Simulation summary

Task: estimate the LDA result for Ge$_2$SnSiO$_8$ in Pmmm.
Answer: electron effective mass 0.26 m_e

Q: What does PBEsol give for chalcostibite CuSbS$_2$ in Pnma (-3.6% uniaxial strain along [010])?
A: The electron effective mass is 0.79 m_e.

Q: What does PBEsol give for KLaHfTiO6 in F-43m (remark: doubtful)?
A: The electron effective mass is 0.61 m_e.

Q: What does r2SCAN give for Ga$_2$CS in I$\bar{4}$2d?
A: The electron effective mass is 0.35 m_e.

Task: estimate the r²SCAN+D4 result for Li$_{12}$As$_2$BiP in Imm2.
Answer: electron effective mass 0.30 m_e

Task: estimate the r2SCAN result for Cd$_7$BeS$_6$Se$_2$ in P3m1 (-2% biaxial strain in the (11-20) plane).
Answer: electron effective mass 0.17 m_e

Q: What does TM give for C$_{24}$H$_{22}$N$_2$O$_4$ in P$\bar{1}$ (at 1.5 GPa)?
A: The electron effective mass is 1.57 m_e.

Task: estimate the AK13 result for Cu$_2$CdSiS$_4$ in I$\bar{4}$2m.
Answer: electron effective mass 0.34 m_e